DFT-r2SCAN run on La3PdGa10 (space group Pmmm) finished: nearest-neighbour Ga–Ga distance = 2.44 Å, minimum Pd–Ga interatomic distance = 2.56 Å, minimum La–Ga interatomic distance = 3.25 Å
r2SCAN+U run on ZnGaCrO4 (space group Imma) finished: shear modulus = 84.1 GPa, elastic modulus (E) = 221 GPa, Poisson's ratio ν = 0.31, mass density = 5.76 g/cm³, B = 198 GPa, universal anisotropy index A^U = 0.43